DFT results

Cu2GaCrO4 (P-3m1) by r2SCAN+U => net magnetic moment μ 0.00 Bohr magnetons per atom
AgIrAsO₆ (P-31c) by DFT-r2SCAN => net magnetic moment μ 0.00 Bohr magnetons per atom
intermetallic W₆MoCr (Cmmm) by DFT-r2SCAN => net magnetic moment μ 0.03 Bohr magnetons per atom
AcScPuO₆ (actinium scandium plutonium oxide) (P-31c) by DFT-r2SCAN => net magnetic moment μ 0.22 Bohr magnetons per atom
PuHS (P-6m2) by DFT-r2SCAN => net magnetic moment μ 1.67 Bohr magnetons per atom
BaAl(PO4)2 (P-3m1) by DFT-r2SCAN => net magnetic moment μ 0.08 Bohr magnetons per atom
TlAg₂MoCl₈ (thallium silver molybdenum chloride) (P-1) by r2SCAN+U+rVV10 => net magnetic moment μ 0.00 Bohr magnetons per atom
SrCu₂(BO₃)₂ (I-42m) by DFT-r2SCAN => net magnetic moment μ 0.00 Bohr magnetons per atom
Zr₂Cr₄Ga₃N₃ (zirconium chromium gallium nitride) (C2/c) by DFT-r2SCAN => net magnetic moment μ 0.00 Bohr magnetons per atom
Yb₅Ru₂O₁₂ (ytterbium ruthenium oxide) (C2/m) by DFT-r2SCAN => net magnetic moment μ 0.00 Bohr magnetons per atom
Rb₂EuF₆ (rubidium europium fluoride) (P-3m1) by DFT-r2SCAN => net magnetic moment μ 0.56 Bohr magnetons per atom
MgVO(PO₄) (P-1) by r2SCAN+U => net magnetic moment μ 0.25 Bohr magnetons per atom